First-principles data

gaseous In(SH)2⁺ (singlet, cation of: bis(sulfanyl)indium) was studied in ωB97X-D3(BJ), where its ZPVE equals 0.503 eV, its lowest harmonic vibrational frequency equals 90 cm^-1 and its harmonic wavenumber of the highest-frequency mode equals 2712 cm^-1.
Within ωB97X-D3(BJ), gaseous FeF(CO)3 (name: tricarbonylfluoroiron) (remark: a ground state's spin is unsure) is found to have a ZPVE of 0.658 eV, a lowest harmonic vibrational frequency of 55 cm^-1 and a harmonic wavenumber of the highest-frequency mode of 2236 cm^-1.
Within ωB97X-D3(BJ), gaseous Al(MeCp)Me2⁻ (doublet, rearranged, anion of: dimethyl(methylcyclopentadienyl)aluminium) (remark: the ion is at best metastable) is found to have a ZPVE of 4.927 eV.
gaseous YCl2 (name: yttrium dichloride) was studied in ωB97X-D3(BJ), where its ZPVE equals 0.050 eV.
Within ωB97X-D3(BJ), gaseous B(SH)3 (name: tris(sulfanyl)borane) is found to have a ZPVE of 0.936 eV, a lowest harmonic vibrational frequency of 214 cm^-1 and a harmonic wavenumber of the highest-frequency mode of 2751 cm^-1.
Within ωB97X-D3(BJ), gaseous Ti(MeCp)F3⁺ (doublet, cation of: trifluoro(methylcyclopentadienyl)titanium) is found to have a ZPVE of 3.215 eV.
gaseous NbBr3⁻ (quartet, anion of: niobium tribromide) was studied in ωB97X-D3(BJ), where its ZPVE equals 0.054 eV.
gaseous YMeCl2⁺ (doublet, cation of: dichloro(methyl)yttrium) was studied in ωB97X-D3(BJ), where its ZPVE equals 0.941 eV, its lowest harmonic vibrational frequency equals 36 cm^-1 and its harmonic wavenumber of the highest-frequency mode equals 3249 cm^-1.
gaseous NbOBr3⁻ (doublet, anion of: tribromooxoniobium) was studied in ωB97X-D3(BJ), where its ZPVE equals 0.140 eV, its lowest harmonic vibrational frequency equals 27 cm^-1 and its harmonic wavenumber of the highest-frequency mode equals 1026 cm^-1.
Within ωB97X-D3(BJ), gaseous Mo(cod)⁺ (quartet, cation of: (1,5-cyclooctadiene)molybdenum) (remark: a ground state's spin is unsure) is found to have a ZPVE of 4.975 eV.
gaseous MoCl2(OH)⁺ (triplet, cation of: dichloro(hydroxo)molybdenum) was studied in ωB97X-D3(BJ), where its ZPVE equals 0.414 eV, its lowest harmonic vibrational frequency equals 75 cm^-1 and its harmonic wavenumber of the highest-frequency mode equals 3781 cm^-1.
Within ωB97X-D3(BJ), gaseous Mo(acac) (name: (acetylacetonato)molybdenum) (remark: a ground state's spin is unsure) is found to have a ZPVE of 3.068 eV.
Within ωB97X-D3(BJ), gaseous InBr3(SMe2)⁺ (doublet, in loosely held pieces, cation of: tribromo(dimethyl sulfide)indium) (remark: DFT may falsely share the charge between the ion's pieces) is found to have a ZPVE of 2.165 eV.
gaseous WF5(OiPr) (name: pentafluoro(isopropoxo)tungsten) was studied in ωB97X-D3(BJ), where its ZPVE equals 3.034 eV.
Within ωB97X-D3(BJ), gaseous SnCp2⁻ (doublet, rearranged, anion of: bis(cyclopentadienyl)tin) is found to have a ZPVE of 4.471 eV.
gaseous Re(NMe2)⁺ (sextet, cation of: (dimethylamido)rhenium) was studied in ωB97X-D3(BJ) (remark: a ground state's spin is unsure), where its ZPVE equals 2.223 eV.
gaseous AlH(nPr)⁺ (singlet, cation of: hydrido(propyl)aluminium) was studied in ωB97X-D3(BJ), where its ZPVE equals 2.721 eV.
gaseous GaH2(NMe2)⁻ (doublet, anion of: (dimethylamido)dihydridogallium) was studied in ωB97X-D3(BJ) (remark: the ion is at best metastable), where its ZPVE equals 2.529 eV.
gaseous SiCl(NH2)⁺ (doublet, cation of: amidochlorosilicon) was studied in ωB97X-D3(BJ), where its ZPVE equals 0.768 eV, its lowest harmonic vibrational frequency equals 230 cm^-1 and its harmonic wavenumber of the highest-frequency mode equals 3634 cm^-1.
gaseous Si(iPr)3 (name: triisopropylsilicon) was studied in ωB97X-D3(BJ), where its ZPVE equals 7.723 eV.
Within ωB97X-D3(BJ), gaseous W(vinyl)F5⁻ (doublet, anion of: pentafluoro(vinyl)tungsten) is found to have a ZPVE of 1.410 eV.
Within ωB97X-D3(BJ), gaseous Zr(NH2)⁺ (triplet, cation of: amidozirconium) is found to have a ZPVE of 0.642 eV.
gaseous InH(OH)2 (name: hydridodihydroxoindium) was studied in ωB97X-D3(BJ), where its ZPVE equals 0.885 eV, its lowest harmonic vibrational frequency equals 140 cm^-1 and its harmonic wavenumber of the highest-frequency mode equals 3909 cm^-1.
Within ωB97X-D3(BJ), gaseous GeClI2⁺ (singlet, cation of: chlorodiiodogermyl radical) is found to have a ZPVE of 0.088 eV.
Within ωB97X-D3(BJ), gaseous SeO⁻ (doublet, anion of: selenium monoxide) is found to have a ZPVE of 0.050 eV and a harmonic vibrational frequency of 802 cm^-1.
gaseous SnCl2(NMe3)⁻ (doublet, in loosely held pieces, anion of: dichloro(trimethylamine)tin) was studied in ωB97X-D3(BJ), where its ZPVE equals 3.357 eV.
gaseous Si(nPr)(OMe)2⁺ (singlet, cation of: dimethoxo(propyl)silicon) was studied in ωB97X-D3(BJ), where its ZPVE equals 4.952 eV.
gaseous Al(acac)⁻ (doublet, anion of: (acetylacetonato)aluminium) was studied in ωB97X-D3(BJ), where its ZPVE equals 3.013 eV.
gaseous SeMe(vinyl)⁻ (doublet, in loosely held pieces, anion of: methyl(vinyl)selenium) was studied in ωB97X-D3(BJ) (remark: the ion is at best metastable), where its ZPVE equals 1.976 eV.
gaseous ScCl3(C2H4)⁻ (doublet, anion of: trichloro(ethylene)scandium) was studied in ωB97X-D3(BJ), where its ZPVE equals 1.493 eV.
gaseous Ti(NMe2)⁻ (triplet, anion of: (dimethylamido)titanium) was studied in ωB97X-D3(BJ), where its ZPVE equals 2.180 eV.
Within ωB97X-D3(BJ), gaseous PH2(NH2)⁺ (doublet, cation of: aminophosphine) is found to have a ZPVE of 1.199 eV, a lowest harmonic vibrational frequency of 395 cm^-1 and a harmonic wavenumber of the highest-frequency mode of 3634 cm^-1.